{"formula": "vapor-phase conversion of Mo(CO)₅ into MoH(SH)(CO)₅ via H₂S oxidative addition", "xc": "ωB97X-D3(BJ)", "remark": "the path may end in a higher isomer of the product", "S···H distance for the cleaved bond in the product [Å]": 4.02, "BO_Mayer(S–H) of the broken bond in the product": 0.02, "interatomic distance R(Mo-S) of the newly created bond in the product [Å]": 2.49, "MBO(Mo–S) for the new bond in the product": 1.00, "interatomic distance R(Mo-H) of the newly created bond in the product [Å]": 1.71, "MBO(Mo–H) for the new bond in the product": 0.70}
{"formula": "monoclinic zirconia", "case": "Y_Zr-Nb_Zr, charge +1, spin 1/2, about C1 symmetry, nucleus: Nb with 7 O at 1.89 to 2.28 Å, part of the defect, 3.69 Å from the atom with the most spin", "xc": "HSE06 hybrid DFT", "remark": "transition-metal guests' couplings missed their lab check", "⁹³Nb principal hyperfine coupling constant of smallest magnitude [MHz]": -1.13, "intermediate-magnitude principal value of the ⁹³Nb hyperfine tensor [MHz]": -2.13, "⁹³Nb HFC principal value (largest in magnitude) [MHz]": -2.44, "core spin-polarization correction to the Fermi-contact hyperfine parameter a_iso of ⁹³Nb [MHz]": 0.08}
{"formula": "α-Al2O3", "sg": "R-3c", "case": "Mg on Al's site next to Y on Al's site, in its lowest form at each charge", "xc": "r2SCAN meta-GGA", "remark": "not checked against measurements", "V_rel (q = -1, E_F = VBM) [Å3]": 18.1, "ΔV_rel (q = -1, E_F = E_C) [Å3]": 10.2, "slope of defect formation energy vs. (001) biaxial tensile strain, charge state -1, Fermi level at VBM [meV/%]": -620, "dE_f/dε for uniaxial stress ∥ [100] (ε > 0 in tension, q = -1, E_F = E_VBM, min. over orientations) [meV/%]": -234, "maximum strain derivative of the defect formation energy over orientations, uniaxial tension along [100], charge state -1, Fermi level at the VBM [meV/%]": -204}
{"formula": "Pd_6 on ML 1T-HfS₂", "case": "lowest form found, unreacted with the surface", "xc": "DFT (PBEsol)", "remark": "the same calculation in r2SCAN+rVV10 missed its lab check; a larger cell may hold a lower, longer shape; rests on an intact structure that is metastable against reacting with the surface", "energy to split into supported clusters of 4 and 2 atoms [eV]": -0.05}
{"formula": "gas-phase dissociative ionization e⁻ + SnCl3(NHMe) → SnCl3⁺ + NHMe + 2 e⁻", "xc": "CCSD(T)//ωB97X-D3(BJ)", "remark": "not checked against measurements", "thermochemical threshold at 0 K [eV]": 11.50}
{"formula": "reaction Ti(N(CH3)2)2Cl2* + Si* → Ti(N(CH3)2)2Cl* + SiCl* on Si-terminated C54-TiSi2(111) precovered with 8.8 Si per nm²", "case": "1.82 nm² cell", "xc": "harmonic transition-state theory on optB88-vdW//rev-vdW-DF2", "remark": "the same calculation in rev-vdW-DF2 missed its lab check on clean surfaces' barriers; the search may have missed a lower arrangement of the layer; the barrier may be too low, as DFT didn't follow the whole path; may be too fast, as any rise to the separated fragments isn't counted", "lg(k_f/s⁻¹) at 200 °C, site-normalised, unit coverages": 7.4, "lg(k_f/s⁻¹) at 300 °C, site-normalised, unit coverages": 8.0, "lg(k_f/s⁻¹) at 400 °C, site-normalised, unit coverages": 8.4}
{"formula": "ruthenium (Ru)", "sg": "No. 225", "case": "under a constant hydrostatic pressure of 8 GPa, in tension along [111], other stresses relaxed, stress and strain counted from the hydrostatic state", "xc": "RPBE", "remark": "past the first instability in r2SCAN", "true tensile stress σ at ε = 20% [GPa]": 52.9, "true tensile stress σ at ε = 22.5% [GPa]": 52.3, "true tensile stress σ at ε = 25% [GPa]": 51.1}
{"formula": "monoclinic hafnium oxide", "case": "La_Hf-C_O, on the O site with 4 Hf neighbours at a mean 2.20 Å, net spin 0 μB at charge -1 and 1 μB at charge -2, in a metastable form at charge -2", "xc": "DD-r²SCAN", "remark": "a lower electronic state was found; from an extrapolated curve; such barriers missed their lab check, and real ones can be far lower", "height of the crossing point above the initial-state minimum in the configuration coordinate diagram, electron capture at q = -1 [eV]": 0.05, "Marcus electron-capture barrier, q = -1 [eV]": 0.00}
{"formula": "Ta₃B₄", "sg": "No. 71", "xc": "r²SCAN + Boltzmann transport", "remark": "this method missed its lab check", "a-axis phonon-limited resistivity at 373 K [μΩ-cm]": 10.5, "electron-phonon resistivity at 373 K along [010] [μΩ-cm]": 13.8, "phonon-limited electrical resistivity along c at 373 K [μΩ-cm]": 15.2, "average electrical resistivity over crystal directions at 373 K, phonon scattering only [μΩ-cm]": 12.8}
{"formula": "substitutional N on the O site in amorphous Ga-Zn-O (Ga:Zn = 1:1)", "case": "charge -1, as a nitride ion, with N bonded to Ga at 1.81 Å, Ga at 1.83 Å, Ga at 1.83 Å", "xc": "r2SCAN meta-GGA", "remark": "a learned potential made the glass", "highest defect-mode frequency in the harmonic, fixed-host approximation [1/cm]": 858, "Bader charge of that N [e]": -1.66}
{"formula": "gaseous AlMe3(SMe2)", "case": "name: (dimethyl sulfide)trimethylaluminium", "xc": "binary-encounter-Bethe (BEB) theory on G0W0 levels//ωB97X-D3(BJ)", "remark": "not checked against measurements", "ionization rate constant K_iz for Maxwellian electrons at T_e = 2 eV [m³/s]": 7.1e-16, "ionization rate constant K_iz for Maxwellian electrons at T_e = 3 eV [m³/s]": 5.6e-15, "ionization rate constant K_iz for Maxwellian electrons at T_e = 5 eV [m³/s]": 3.5e-14, "ionization rate constant K_iz for Maxwellian electrons at T_e = 10 eV [m³/s]": 1.8e-13}
{"formula": "β-Si₃N₄(10-10) with 4.5 NH₂ and 4.5 NH per nm², in which Br has replaced 3.0 NH₂ per nm²", "case": "reaction NH2(surface) + 1/2 Br2(g) → Br(surface) + 1/2 N2(g) + H2(g), 1.32 nm² cell", "xc": "HSE06//r²SCAN+rVV10", "remark": "not checked against measurements", "avg. reaction energy, zero to current coverage [eV]": 0.53}
{"formula": "pentatitanium trisilicide (Ti₅Si₃)", "sg": "No. 193", "case": "V_Ti-Cᵢ, vacancy on the 6g Ti site", "xc": "RPBE + defect scattering theory", "remark": "not checked against measurements; only the initial slope, as a whole at.% may add far less; probably only metastable against splitting into two defects", "average residual resistivity per at.% over crystal directions, dilute limit [μΩ cm per at.%]": 101}
{"formula": "HfSiO4", "sg": "I41/amd", "case": "interstitial Ta", "xc": "G₀W₀@r²SCAN + r²SCAN relaxation energies", "remark": "a lower state may be missing; spin-orbit coupling matters here, and is left out; less sure for a partly filled d or f shell; an unsure finite-size correction; the host's gap may be too narrow; not converged with the cell's size; not checked against measurements", "(+5/+4) transition level above the valence band [eV]": 2.54, "(+4/+3) transition level above the valence band [eV]": 3.30, "(+3/+2) triple donor level above the valence band [eV]": 4.19, "(-4/-5) transition level above the valence band [eV]": 7.08}
{"formula": "a-In–Ga–Zn–O with cation ratio In:Ga:Zn = 5:1:3", "case": "In atom (bonded to 6 O; to 5 O without the defect; 3.09 Å from the defect) at interstitial H (charge -1; as a hydroxyl; nearest metals Zn at 2.3 Å, In at 2.6 Å, Ga at 2.8 Å, In at 2.9 Å and Zn at 3.0 Å)", "xc": "HSE06 on r²SCAN geometries", "remark": "such values missed their lab check, which had only other elements; a learned potential made the glass; it may ionize in a larger cell; metals trap two of the electrons, and in HSE06 such forms are almost never as stable as charge +1", "C_Q (e²qQ/h) of ¹¹⁵In [MHz]": -176}
{"formula": "aluminum nitride (AlN)", "case": "V_Al-Be_Al, charge -1, spin 3/2, about Cs symmetry, nucleus: N with 3 Al at 1.87 Å, 3.44 Å from the atom with the most spin", "xc": "DD-PBE0 on HSE06 geometries", "remark": "a state with opposed spins is lower; the ground state is unsure", "¹⁴N isotropic hyperfine coupling constant [MHz]": 9.75, "¹⁴N anisotropic hyperfine constant b (A∥ = a + 2b) [MHz]": 11.7, "¹⁴N quadrupole coupling constant e²qQ/h [MHz]": 5.20, "local spin population from Voronoi analysis [electrons]": 0.770}
{"formula": "Ge(001)-(2×1):H surface, apart from the reacting sites", "case": "reaction BCl3(g) → BCl2* + Cl* (dissociative adsorption; BCl2 goes to the Ge atom and Cl to the Sn atom) at neighbouring atoms of two dimers in one row (bare Ge and bare Sn), 2.56 nm² cell", "xc": "r²SCAN+rVV10", "remark": "not checked against measurements", "overall reaction energy, from the separated reactants to the product [eV]": -1.64}
{"formula": "Ge(001)-(2×1):H surface, apart from the reacting sites", "case": "reaction I* + H* → HI(g) (recombinative desorption) at facing atoms of two dimer rows (Ge-I and Ge-H), 2.56 nm² cell", "xc": "r²SCAN+rVV10", "remark": "not checked against measurements", "E_rxn to fully separated products [eV]": 2.71}
{"formula": "freestanding Hf₀.₅Zr₀.₅O₂ membrane with (101) faces and 6 cation layers, derived from the tetragonal P42/nmc polymorph", "case": "indexed on a 3.6 × 3.6 × 5.2 Å cell, Hf and Zr in alternate planes, bare, doped with 1 Be for Hf and 1 O vacancy per 45 Å² cell, dopants in the outermost cation layer", "xc": "r²SCAN+rVV10", "remark": "not checked against measurements; the doped film is only metastable", "average bond-vector change from doping in cation layer 1, counting from the doped side [Å]": 0.76, "average bond-vector change from doping in cation layer 2, counting from the doped side [Å]": 0.22, "average bond-vector change from doping in cation layer 3, counting from the doped side [Å]": 0.05, "average bond-vector change from doping in cation layer 4, counting from the doped side [Å]": 0.02, "average bond-vector change from doping in cation layer 5, counting from the doped side [Å]": 0.01, "average bond-vector change from doping in cation layer 6, counting from the doped side [Å]": 0.01}
{"formula": "h-boron nitride", "case": "point defect B_N, at the measured lattice, charge -1, spin 1/2, about C3v symmetry, nucleus: B with 3 N at 1.46 Å, 2.93 Å from the atom with the most spin, mean of 3 alike", "xc": "DD-PBE0 on HSE06 geometries", "isotropic component of the boron-11 hyperfine interaction [MHz]": 0.62, "axial part b of the boron-11 hyperfine tensor (where A∥ = a + 2b) [MHz]": 0.85, "¹¹B quadrupolar coupling constant C_Q [MHz]": 3.74, "local spin population from Voronoi analysis [electrons]": 0.015}
{"formula": "TiSi", "sg": "Pnma", "case": "interstitial Ga", "xc": "PBEsol on r²SCAN geometries", "remark": "not checked against measurements; it pushes an atom of Si off its site", "heat of solution of Ga from bulk gallium [eV]": 3.99}
{"formula": "reaction of HF with GaCl₂(H₂O)–OGa(OH)₂(H₂O) (model compound for Ga₂O₃) that cleaves the Ga–O linkage in aqueous solution", "case": "3 further explicit waters, etchant at 1 mol/L, a path on which the metal first binds the new group", "xc": "LC-ωPBE-D3(BJ)/SMD//B3LYP-D4", "remark": "this method missed its lab check; the change with temperature is unreliable; the metal has fewer neighbors than in many solids, so may react far more easily than its film; the metal may hold too few waters; ωB97M-V's barriers on metals are below measured ones; forms with a further bridge, which can be much lower, were left out", "lg(k/s⁻¹) per bond from Eyring theory at 80 °C and c(etchant) = 1 mol/L": 8.0}
{"formula": "amorphous LaAlO₃ with one added W atom", "case": "charge +1, Fermi level at mid-gap, mean over cells' lowest sites", "xc": "DD-PBE0 on r²SCAN geometries", "remark": "not checked against measurements; a learned potential made the glass", "solution energy relative to an isolated W atom [eV]": -3.80}
{"formula": "the reaction MoH2(EtCp)2* → MoH2(cyclo[C(CH2CH2)CHCHCHCH])(EtCp)* + H* on Mo(110) precovered with 1.7 (EtCp) per nm²", "case": "1.75 nm² cell", "xc": "harmonic transition-state theory on RPBE//rev-vdW-DF2", "remark": "may be too fast, as any rise to the separated fragments isn't counted", "log10 of the unblocked reaction probability per gas-surface encounter at 300 °C (no blocking by the layer)": -16.0}